With HSE06 on r²SCAN geometries, we obtain for an O atom (bonded to 1 In, 2 Ga and 1 Zn; 3.76 Å from the defect) at an O vacancy (charge 0; the missing O was bonded to 3 Ga; nearest metals Ga at 1.7 Å, Ga at 1.9 Å, Ga at 2.4 Å, Ga at 2.8 Å and Zn at 3.3 Å) in InGaZnO$_{4}$ quenched into the amorphous state at 3 K ps⁻¹ (remark: such values missed their lab check; a learned potential made the glass) a quadrupole coupling C_Q of ¹⁷O of -3.62 MHz.
With LAK on r²SCAN geometries, we obtain for an O atom (bonded to 2 Ga and 1 Zn; 3.98 Å from the defect) at an O vacancy holding one H (charge -1; as H on metal; the missing O was bonded to 3 Ga; nearest metals In at 1.6 Å, Zn at 1.7 Å, In at 2.6 Å, Ga at 2.7 Å and Zn at 3.9 Å) in In-Ga-Zn oxide (amorphous, 1:2:1 metal atomic ratio) (remark: such values missed their lab check; a learned potential made the glass; metals trap two of the electrons, and in HSE06 such forms are almost never as stable as charge +1) a quadrupole coupling C_Q of ¹⁷O of 5.51 MHz.
Calculations on an O atom (bonded to 3 In and 1 Zn at 1.99 to 2.20 Å) in amorphous indium-zinc oxide (2:1 In:Zn) (non-defective cell, melt-quench realization 1) with r²SCAN with semicore states (remark: such values missed their lab check; a learned potential made the glass) yield a quadrupole coupling C_Q of ¹⁷O of 1.84 MHz.
With r²SCAN with semicore states, we obtain for an O atom (bonded to 3 In and 1 Zn at 1.95 to 2.26 Å) in In-Ga-Zn oxide (amorphous, 2:1:2 metal atomic ratio) (non-defective cell, melt-quench realization 2) (remark: such values missed their lab check; a learned potential made the glass) a quadrupole coupling C_Q of ¹⁷O of 1.96 MHz.
With LAK on r²SCAN geometries, we obtain for an O atom (bonded to 1 Ga and 2 Zn; 3.40 Å from the defect) at an O vacancy (charge +2; the missing O was bonded to 2 In and 2 Zn; nearest metals Zn at 2.0 Å, In at 2.4 Å, In at 2.4 Å, Zn at 3.0 Å and Ga at 3.4 Å) in amorphous In-Ga-Zn oxide (In:Ga:Zn = 1:1:2) (remark: such values missed their lab check; a learned potential made the glass; includes a lasting rearrangement of the glass) a quadrupole coupling C_Q of ¹⁷O of -4.01 MHz.
With LAK on r²SCAN geometries, we obtain for an O atom (bonded to 3 In and 1 Zn; 3.26 Å from the defect) at an O vacancy (charge 0; the missing O was bonded to 2 In and 2 Zn; nearest metals In at 1.4 Å, Zn at 1.8 Å, Zn at 2.6 Å, In at 2.6 Å and Zn at 3.1 Å) in In-Ga-Zn oxide (amorphous, 5:1:3 metal atomic ratio) (remark: such values missed their lab check; a learned potential made the glass; the sign means little, as η is near 1) a quadrupole coupling C_Q of ¹⁷O of 1.86 MHz.
Calculations on an O atom (bonded to 2 In and 1 Zn; 2.73 Å from the defect) at an O vacancy (charge +2; the missing O was bonded to 3 In and 1 Zn; nearest metals In at 2.2 Å, In at 2.2 Å, In at 2.4 Å, Zn at 2.9 Å and In at 3.6 Å) in In-Ga-Zn oxide (amorphous, 2:1:1 metal atomic ratio) with r2SCAN meta-GGA (remark: such values missed their lab check; a learned potential made the glass; includes a lasting rearrangement of the glass) yield a quadrupole coupling C_Q of ¹⁷O of 3.31 MHz and a field-gradient asymmetry η of 0.79.
With LAK on r²SCAN geometries, we obtain for an O atom (neighbours Ga at 1.84 Å (which has 4 O), Zn at 2.04 Å (4 O), Zn at 2.06 Å (4 O), In at 2.20 Å (6 O); 3.68 Å from the defect) at an O vacancy (charge +2; the missing O was bonded to 2 In, 1 Ga and 1 Zn; nearest metals In at 2.0 Å, Zn at 2.2 Å, Ga at 2.3 Å, In at 2.7 Å and Zn at 3.3 Å) in In-Ga-Zn oxide (amorphous, 1:3:6 metal atomic ratio) (remark: such values missed their lab check; a learned potential made the glass; includes a lasting rearrangement of the glass) a quadrupole coupling C_Q of ¹⁷O of -3.10 MHz and a field-gradient asymmetry η of 0.59.
With r²SCAN with semicore states, we obtain for an O atom (bonded to 3 Ga at 1.82 to 1.92 Å) in amorphous In-Ga oxide (In:Ga = 1:5) (defect-free, quenched sample 1) (remark: such values missed their lab check; a learned potential made the glass) a quadrupole coupling C_Q of ¹⁷O of 5.58 MHz.
Calculations on an O atom (bonded to 2 In and 2 Ga at 1.86 to 2.33 Å) in In-Ga-Zn oxide (amorphous, 4:1:1 metal atomic ratio) (non-defective cell, melt-quench realization 1) with LAK on r²SCAN geometries (remark: such values missed their lab check; a learned potential made the glass) yield a quadrupole coupling C_Q of ¹⁷O of -2.23 MHz.
Calculations on an O atom (bonded to 2 In and 2 Zn; 3.07 Å from the defect) at an O vacancy holding one H (charge -1; as H on metal; the missing O was bonded to 3 In and 1 Zn; nearest metals In at 1.7 Å, In at 2.0 Å, In at 2.3 Å, In at 3.5 Å and In at 3.9 Å) in In-Ga-Zn oxide (amorphous, 10:1:1 metal atomic ratio) with r2SCAN meta-GGA (remark: such values missed their lab check; a learned potential made the glass; it may ionize in a larger cell; metals trap two of the electrons, and in HSE06 such forms are almost never as stable as charge +1) yield a quadrupole coupling C_Q of ¹⁷O of 1.09 MHz and a field-gradient asymmetry η of 0.82.
Calculations on an O atom (bonded to 3 Ga; 2.80 Å from the defect) at an O vacancy holding one H (charge +1; as H on metal; the missing O was bonded to 3 Ga; nearest metals Ga at 1.9 Å, Ga at 2.2 Å, Ga at 2.3 Å, Ga at 3.3 Å and Ga at 3.7 Å) in amorphous Ga$_{2}$O$_{3}$ (a-Ga$_{2}$O$_{3}$) with r2SCAN meta-GGA (remark: such values missed their lab check; a learned potential made the glass) yield a quadrupole coupling C_Q of ¹⁷O of 6.96 MHz and a field-gradient asymmetry η of 0.47.
Calculations on an O atom (bonded to 2 In and 2 Ga at 1.83 to 2.24 Å) in amorphous In-Ga oxide (In:Ga = 1:2) (defect-free, quenched sample 2) with r²SCAN with semicore states (remark: such values missed their lab check; a learned potential made the glass) yield a quadrupole coupling C_Q of ¹⁷O of -2.54 MHz.
With HSE06 on r²SCAN geometries, we obtain for an O atom (bonded to 1 In and 3 Zn; 3.66 Å from the defect) at an O vacancy (charge 0; the missing O was bonded to 4 Zn; nearest metals Zn at 1.7 Å, Zn at 1.8 Å, Zn at 2.0 Å, Zn at 2.1 Å and Zn at 2.8 Å) in In-Ga-Zn oxide (amorphous, 1:1:4 metal atomic ratio) (remark: such values missed their lab check; a learned potential made the glass; the sign means little, as η is near 1) a quadrupole coupling C_Q of ¹⁷O of -1.94 MHz.
With HSE06 on r²SCAN geometries, we obtain for an O atom (bonded to 1 In and 2 Ga; 3.23 Å from the defect) at an O vacancy (charge 0; the missing O was bonded to 2 In and 1 Ga; nearest metals In at 1.8 Å, In at 2.3 Å, Ga at 3.0 Å, Ga at 3.1 Å and Ga at 3.3 Å) in amorphous indium-gallium oxide (1:1 In:Ga) (remark: such values missed their lab check; a learned potential made the glass; the sign means little, as η is near 1) a quadrupole coupling C_Q of ¹⁷O of 4.88 MHz.
Calculations on an O atom (bonded to 1 In, 1 Ga and 2 Zn at 1.85 to 2.11 Å) in In-Ga-Zn oxide (amorphous, 3:1:2 metal atomic ratio) (non-defective cell, melt-quench realization 4) with r2SCAN meta-GGA (remark: such values missed their lab check; a learned potential made the glass) yield a quadrupole coupling C_Q of ¹⁷O of 2.70 MHz and a field-gradient asymmetry η of 0.65.
Calculations on an O atom (bonded to 4 In at 2.11 to 2.59 Å) (the higher in coupling of 2 such) in amorphous In$_{2}$O$_{3}$ (a-In$_{2}$O$_{3}$) (non-defective cell, melt-quench realization 4) with r²SCAN with semicore states (remark: such values missed their lab check; a learned potential made the glass) yield a quadrupole coupling C_Q of ¹⁷O of 3.76 MHz.
With HSE06 on r²SCAN geometries, we obtain for an O atom (bonded to 3 In; 1.78 Å from the defect) at interstitial H (charge +1; as a hydroxyl; nearest metals In at 2.5 Å, In at 2.6 Å, In at 2.8 Å, In at 2.9 Å and In at 2.9 Å) in amorphous indium-gallium oxide (3:1 In:Ga) (remark: such values missed their lab check; a learned potential made the glass) a quadrupole coupling C_Q of ¹⁷O of 3.62 MHz.
With LAK on r²SCAN geometries, we obtain for an O atom (bonded to 2 In and 2 Zn; 3.75 Å from the defect) at an O vacancy (charge 0; the missing O was bonded to 1 In and 3 Zn; nearest metals In at 1.5 Å, Zn at 1.8 Å, Zn at 1.9 Å, Zn at 2.6 Å and Zn at 3.0 Å) in amorphous In-Ga-Zn oxide (In:Ga:Zn = 5:1:6) (remark: such values missed their lab check; a learned potential made the glass) a quadrupole coupling C_Q of ¹⁷O of -2.16 MHz.
With r2SCAN meta-GGA, we obtain for an O atom (bonded to 2 In and 1 Ga at 1.96 to 2.09 Å) in In-Ga-Zn oxide (amorphous, 2:3:1 metal atomic ratio) (non-defective cell, melt-quench realization 2) (remark: such values missed their lab check; a learned potential made the glass) a quadrupole coupling C_Q of ¹⁷O of 4.98 MHz and a field-gradient asymmetry η of 0.33.
With r2SCAN meta-GGA, we obtain for an O atom (bonded to 1 In and 2 Ga at 1.85 to 2.15 Å) in In-Ga-Zn oxide (amorphous, 2:2:1 metal atomic ratio) (non-defective cell, melt-quench realization 4) (remark: such values missed their lab check; a learned potential made the glass) a quadrupole coupling C_Q of ¹⁷O of 5.77 MHz and a field-gradient asymmetry η of 0.60.